DFT results

r²SCAN+rVV10 gives the reaction HfI4 → HfI3* + I* at a full inhibitor layer of acetylacetone (enol) (bound by Hacac → C5H7O2* + ½ H2; 2.7 per nm²) on clean W(110) (1.48 nm² cell) (remark: not checked against measurements; from a constrained structure, not a true saddle) an energy of the transition state with respect to the separated reactants of 0.94 eV, a reaction barrier from the adsorbed state of 1.51 eV and a ΔETS, inhibited minus uninhibited surface, each at its best site of 6.14 eV. r²SCAN on r²SCAN+rVV10 geometries gives the reaction Si-F + NH3 → Si-NH2 + HF of one molecule with one Si-F bond in fluorinated silicate glass (SiOF) containing 7 at.% F (Si36F8O68 cell) (at one 1.58 Å bond picked as typical, with the attacked Si bonded to F at 1.58, O at 1.61, O at 1.61 and O at 1.61 Å, and the leaving F to 1 Si) (remark: barely checked against measurements; the glass is a bond-switching model; probably about 0.2 eV too low, to judge by coupled cluster on molecules) an energy of the activated complex relative to the free gas and the bare glass of 1.00 eV and a ΔE‡ relative to the molecule's lowest minimum beside the bond of 1.34 eV. ωB97M-V//r²SCAN+rVV10 gives the reaction [C4H9S]* + HfCl4 → Cl* + [C4H9S]HfCl3* at a full inhibitor layer of butanethiol (bound by BuSH + OH* → C4H9S* + H2O; 3.1 per nm²), less one molecule per cell, on amorphous Ta2O5 with 4.7 OH per nm² (1.27 nm² cell) (remark: not checked against measurements; an unconfirmed saddle; one patch of a glass that a learned potential made; the slab has a lower form) an energy of the transition state with respect to the separated reactants of -1.16 eV and a reaction barrier from the adsorbed state of 0.77 eV. HSE06-D3(BJ)//r²SCAN+rVV10 predicts that the reaction [C2H3O2]* + HfI4 → I* + [C2H3O2]HfI3 at a full inhibitor layer of acetic acid (bound by AcOH + NH2* → C2H3O2* + NH3; 4.3 per nm²), less one molecule per cell, on amorphous Si3N4 surface with 4.3 NH2 nm⁻² and 4.3 NH nm⁻² (1.16 nm² cell) (remark: not checked against measurements; its edge-sharing tetrahedra may be unusually reactive; one patch of a glass that a learned potential made; the slab has a lower form) has an energy of the transition state with respect to the separated reactants of 0.52 eV, a reaction barrier from the adsorbed state of 2.76 eV, a reaction energy before product desorption, relative to the separated reactants of -1.10 eV and a ΔE, separated reactants → separated products of 0.03 eV.